DFT results

Au₂Cu₉Pd (No. 123); DFT (r2SCAN); ρλ along the worst axis 13.9 ×10⁻¹⁶ Ω m²
C₁₁H₂₄BrNO₂ (No. 2); r2SCAN+rVV10; C11 20.0 GPa; C12 12.5 GPa; C13 7.1 GPa; C22 18.5 GPa; C23 5.4 GPa; C33 20.9 GPa
PdCa₄N (No. 15); DFT (r2SCAN); C46 1.6 GPa
Fe₅O₁₃P₃ (No. 11); r2SCAN+U; average Fe Bader charge 1.61 e; average P Bader charge 3.88 e; average O Bader charge -1.51 e
Fe₃Mn₅ (No. 65); DFT (r2SCAN); C44 88.9 GPa; C55 127 GPa; C66 96.8 GPa
Y2ScTe2 (P4/mbm); r2SCAN+rVV10; calculated electronic band gap E_g with SOC included 0.00 eV
PuRb₃Br₆ (No. 14); r2SCAN+U; net magnetization 0.14 T
CoNb₃B₇ (No. 63); DFT (r2SCAN); g(E_F) 0.37 per eV per atom
elpasolite LuNaCs₂Cl₆ (No. 225); r2SCAN+rVV10; C11 51.9 GPa; C12 12.0 GPa; C44 12.4 GPa
RuNiYSi₂ (No. 119); DFT (r2SCAN); imaginary dielectric function ε_2 (interband only) at 0.5 eV 47; imaginary dielectric function ε_2 (interband only) at 0.75 eV 42; imaginary dielectric function ε_2 (interband only) at 1 eV 33; imaginary dielectric function ε_2 (interband only) at 1.25 eV 26; imaginary dielectric function ε_2 (interband only) at 1.5 eV 21; imaginary dielectric function ε_2 (interband only) at 2 eV 16
Zn₄LaCa₂ (No. 71); DFT (r2SCAN); C44 25.5 GPa; C55 18.7 GPa; C66 24.0 GPa
NbSnTiO₆ (No. 163); r2SCAN+U; heat of formation -2.66 eV atom⁻¹
Bi₂YK₃Te₆ (No. 12); r2SCAN+rVV10; yttrium electric field gradient (V_zz) 0.98 ×10²¹ V/m²; yttrium electric field gradient (EFG) asymmetry parameter 0.16; bismuth electric field gradient (V_zz) -2.46 ×10²¹ V/m²; bismuth electric field gradient (EFG) asymmetry parameter 0.02; absolute value of the nuclear quadrupole coupling constant of bismuth 25.1 MHz; highest nuclear quadrupole resonance frequency of bismuth 4.19 MHz
Ru(Se2O5)(SeO4) (Cc); r2SCAN shifted to the HSE06 gap; n (λ = 589 nm, E at 20° to c) 2.09; refractive index n along [010] at λ = 589 nm 2.11; index of refraction at 17° to the a-axis for a wavelength of 589 nm 2.27
La3Zn3Sn2 (Cmcm); DFT (r2SCAN); average volume per atom 27.4 Å3/atom
Sn₃Ca (No. 221); DFT (r2SCAN); ⟨V_Bader⟩(Ca) 14.4 Å³; ⟨V_Bader⟩(Sn) 30.7 Å³